* ScRhCuAu in #47: PET-MAD-S 1.6 (machine-learned potential) bulk modulus 146 GPa